According to MACE-MPA-0 (machine-learned potential), an Al_Hg center in CsCl-type HgCa [Pm3̄m] (1 in 16) has a substitutional energy of 0.74 eV.
According to GGA-PBE, InTi [P6̄m2] has a mean atomic volume of 20.1 Å³/atom.
At the r²SCAN level, V₃B₂(100) surface [P4/mbm] (8.5 Å film) shows an electronic density of states near the Fermi level (within about 0.2 eV) of 0.625 states/eV per atom.
According to PET-OMAD-S (machine-learned potential), trirutile-type Ta₂MgO₆(001) surface (18.4 Å film) has a surface energy per unit area of 2.23 J m-2.
According to r2SCAN+SOC, WTi(100) surface [Cmmm] (6.3 Å film) has a work function Φ of 3.82 eV.
At the GGA-PBE level, In₂CTe(112̄0) surface [R3m] (3.9 Å film) shows an ionization energy of 4.81 eV.
According to r2SCAN+D3(BJ), Sb4S3Se3 [Pm] has a unit-cell edge length a of 11.34 angstrom, a lattice constant b of 3.912 angstrom, a c of 11.77 angstrom and an interaxial angle β in the conventional cell of 90.99 degrees.
According to PBE+D3(BJ), a neutral Ti-on-P antisite in TiPBr [P3m1] (27-atom cell) has an average displacement of first-nearest-neighbor atoms away from the defect site of 0.181 angstrom and a greatest distance moved by any host atom of 0.218 angstrom.